Relaxed structures from a DFT study of Ru(CH2CHCHCH2)(PhEt) adsorbed on Ru(10-15) precovered with 5.9 NH per nm²

They can include metastable forms and reference structures, such as a clean host or a free molecule. Learned potentials proposed many of the starting structures, and made any amorphous part.

A slab (C12H26N10Ru101), relaxed in rev-vdW-DF2 with the first 50 atoms held:
149
Lattice="14.2115 0 0 -6.4626 11.9131 0 0 0 30" pbc="T T F"
Ru 7.378 0.919 6
Ru 6.086 3.301 6
Ru 4.793 5.684 6
Ru 3.501 8.067 6
Ru 2.208 10.449 6
Ru 0.273 0.148 6.134
Ru -1.02 2.53 6.134
Ru -2.312 4.913 6.134
Ru -3.605 7.296 6.134
Ru -4.897 9.678 6.134
Ru 4.793 1.058 6.803
Ru 3.501 3.441 6.803
Ru 2.208 5.824 6.803
Ru 0.916 8.206 6.803
Ru -0.377 10.589 6.803
Ru 11.899 0.287 6.937
Ru 10.607 2.67 6.937
Ru 9.314 5.053 6.937
Ru 8.022 7.435 6.937
Ru 6.729 9.818 6.937
Ru 2.208 1.198 7.607
Ru 0.916 3.581 7.607
Ru -0.377 5.963 7.607
Ru -1.669 8.346 7.607
Ru -2.962 10.729 7.607
Ru 9.314 0.427 7.741
Ru 8.022 2.81 7.741
Ru 6.729 5.192 7.741
Ru 5.437 7.575 7.741
Ru 4.144 9.957 7.741
Ru -0.377 1.338 8.411
Ru -1.669 3.72 8.411
Ru -2.962 6.103 8.411
Ru -4.254 8.485 8.411
Ru -5.547 10.868 8.411
Ru 6.729 0.567 8.544
Ru 5.437 2.949 8.544
Ru 4.144 5.332 8.544
Ru 2.852 7.714 8.544
Ru 1.559 10.097 8.544
Ru 11.25 1.477 9.214
Ru 9.957 3.86 9.214
Ru 8.665 6.242 9.214
Ru 7.372 8.625 9.214
Ru 6.08 11.008 9.214
Ru 4.144 0.706 9.348
Ru 2.852 3.089 9.348
Ru 1.559 5.471 9.348
Ru 0.267 7.854 9.348
Ru -1.026 10.237 9.348
Ru 8.681 1.638 10.019
Ru 7.378 3.993 9.994
Ru 6.098 6.391 10.034
Ru 4.786 8.771 10.012
Ru 3.514 11.132 10.015
Ru 1.573 0.83 10.141
Ru 0.263 3.237 10.12
Ru -1.027 5.611 10.132
Ru -2.301 7.985 10.12
Ru -3.627 10.391 10.134
Ru 6.081 1.762 10.793
Ru 4.791 4.13 10.79
Ru 3.484 6.526 10.777
Ru 2.212 8.906 10.795
Ru 0.896 11.288 10.769
Ru 13.164 0.968 10.938
Ru 11.864 3.355 10.941
Ru 10.609 5.764 10.925
Ru 9.28 8.119 10.944
Ru 8.026 10.525 10.938
Ru 3.462 1.888 11.604
Ru 2.139 4.227 11.606
Ru 0.864 6.628 11.596
Ru -0.431 9.036 11.614
Ru -1.742 11.385 11.598
Ru 10.56 1.091 11.749
Ru 9.354 3.473 11.798
Ru 7.999 5.911 11.829
Ru 6.747 8.236 11.834
Ru 5.409 10.681 11.836
Ru 0.902 2.044 12.313
Ru -2.957 9.183 12.309
Ru -0.295 4.427 12.376
Ru -1.601 6.869 12.367
Ru -4.157 11.628 12.377
Ru 7.975 1.208 12.462
Ru 5.314 5.967 12.48
Ru 2.692 10.808 12.547
Ru 6.595 3.569 12.658
Ru 4.015 8.3 12.65
Ru 12.543 2.162 13.185
N 8.291 4.43 13.195
Ru 11.38 4.616 13.206
Ru 2.806 6.151 13.226
Ru 9.987 7.017 13.196
N 5.649 9.222 13.199
Ru 8.767 9.323 13.214
Ru 0.251 10.947 13.226
Ru 7.398 11.793 13.21
Ru 5.453 1.383 13.254
Ru 4.149 3.814 13.274
Ru 1.592 8.608 13.344
N 11.852 0.267 13.406
N 7.994 7.429 13.427
N -1.186 3.849 14.087
N -2.564 6.425 14.083
N -5.142 11.112 14.05
H 8.59 4.625 14.159
H 5.981 9.396 14.157
H 4.852 11.908 14.239
H 7.474 7.138 14.266
N 1.801 10.378 14.345
N 5.639 3.035 14.392
N 3.108 7.739 14.393
H -0.747 4.029 14.997
H -2.15 6.684 14.986
H -4.721 11.341 14.957
H 2.118 10.535 15.308
H 5.922 3.177 15.367
H 3.394 7.932 15.361
H 1.866 7.898 17.236
H 0.963 9.717 17.197
H 4.707 9.04 17.849
C 3.617 9.115 17.782
C 1.548 10.396 17.825
C 2.983 10.397 17.752
H 3.581 11.312 17.801
C 2.747 7.976 17.88
H 1.057 11.357 18.003
H 3.211 7.01 18.103
Ru 2.399 9.349 19.524
H 5.89 8.712 19.993
H 0.015 8.102 20.88
H 0.09 10.619 20.946
H 4.532 6.768 20.956
C 5.977 8.374 21.036
C 0.956 8.623 21.048
H 2.16 6.81 21.062
H 6.815 7.665 21.097
C 1.003 10.042 21.101
C 2.178 7.897 21.167
C 2.237 10.716 21.285
H 2.267 11.807 21.281
C 3.431 8.543 21.361
C 3.448 9.971 21.366
C 4.684 7.711 21.506
H 4.395 10.505 21.459
H 6.242 9.244 21.653
H 4.787 7.424 22.569

A slab (H10N10Ru100), relaxed in rev-vdW-DF2 with the first 50 atoms held:
120
Lattice="14.2115 0 0 -6.4626 11.9131 0 0 0 27.5" pbc="T T F"
Ru 7.378 0.919 6
Ru 6.086 3.301 6
Ru 4.793 5.684 6
Ru 3.501 8.067 6
Ru 2.208 10.449 6
Ru 0.273 0.148 6.134
Ru -1.02 2.53 6.134
Ru -2.312 4.913 6.134
Ru -3.605 7.296 6.134
Ru -4.897 9.678 6.134
Ru 4.793 1.058 6.803
Ru 3.501 3.441 6.803
Ru 2.208 5.824 6.803
Ru 0.916 8.206 6.803
Ru -0.377 10.589 6.803
Ru 11.899 0.287 6.937
Ru 10.607 2.67 6.937
Ru 9.314 5.053 6.937
Ru 8.022 7.435 6.937
Ru 6.729 9.818 6.937
Ru 2.208 1.198 7.607
Ru 0.916 3.581 7.607
Ru -0.377 5.963 7.607
Ru -1.669 8.346 7.607
Ru -2.962 10.729 7.607
Ru 9.314 0.427 7.741
Ru 8.022 2.81 7.741
Ru 6.729 5.192 7.741
Ru 5.437 7.575 7.741
Ru 4.144 9.957 7.741
Ru -0.377 1.338 8.41
Ru -1.669 3.72 8.41
Ru -2.962 6.103 8.41
Ru -4.254 8.485 8.41
Ru -5.547 10.868 8.41
Ru 6.729 0.567 8.544
Ru 5.437 2.949 8.544
Ru 4.144 5.332 8.544
Ru 2.852 7.714 8.544
Ru 1.559 10.097 8.544
Ru 11.25 1.477 9.214
Ru 9.957 3.86 9.214
Ru 8.665 6.242 9.214
Ru 7.372 8.625 9.214
Ru 6.08 11.008 9.214
Ru 4.144 0.706 9.348
Ru 2.852 3.089 9.348
Ru 1.559 5.471 9.348
Ru 0.267 7.854 9.348
Ru -1.026 10.237 9.348
Ru 8.664 1.625 10.016
Ru 7.37 4.009 10.004
Ru 6.09 6.37 10.008
Ru 4.795 8.759 10.021
Ru 3.508 11.157 10.046
Ru 1.559 0.856 10.125
Ru 0.283 3.223 10.13
Ru -1.02 5.615 10.122
Ru -2.325 7.999 10.147
Ru -3.595 10.37 10.139
Ru 6.083 1.767 10.777
Ru 4.801 4.142 10.797
Ru 3.501 6.526 10.796
Ru 2.188 8.905 10.78
Ru 0.907 11.28 10.76
Ru 13.174 0.97 10.937
Ru 11.892 3.372 10.924
Ru 10.597 5.754 10.948
Ru 9.303 8.134 10.94
Ru 7.99 10.502 10.932
Ru 3.451 1.847 11.617
Ru 2.164 4.272 11.606
Ru 0.862 6.631 11.614
Ru -0.42 9.013 11.618
Ru -1.725 11.414 11.625
Ru 10.637 1.122 11.768
Ru 6.692 8.301 11.828
Ru 5.401 10.63 11.754
Ru 9.363 3.487 11.862
Ru 8.04 5.896 11.876
Ru -4.269 11.568 12.317
Ru 1.031 2.07 12.352
Ru -0.311 4.447 12.382
Ru -1.587 6.838 12.38
Ru -2.879 9.269 12.391
Ru 7.937 1.176 12.524
Ru 3.977 8.447 12.485
Ru 6.612 3.508 12.585
Ru 2.805 10.742 12.558
Ru 5.278 5.962 12.665
Ru 5.384 1.432 13.224
Ru 12.605 2.224 13.249
N 8.234 4.407 13.232
N 6.921 6.885 13.224
Ru 10.079 7.024 13.218
Ru 1.539 8.488 13.225
Ru 8.672 9.398 13.186
Ru 0.241 10.912 13.209
Ru 7.386 11.677 13.183
N 10.513 2.527 13.325
Ru 4.144 3.769 13.274
Ru 11.362 4.56 13.285
Ru 2.841 6.214 13.276
N 6.661 9.801 13.401
N 0.095 1.477 14.02
N 1.867 11.777 14.035
N -2.508 6.332 14.103
N -3.879 8.839 14.085
H 10.032 2.27 14.196
N -1.141 3.956 14.162
H 8.522 4.558 14.208
H 7.216 7.078 14.191
H 6.132 9.533 14.241
N 4.314 5.43 14.401
H 0.499 1.706 14.934
H -2.072 6.519 15.014
H -3.474 9.091 14.994
H 2.163 11.908 15.008
H -0.772 4.146 15.102
H 4.588 5.572 15.379
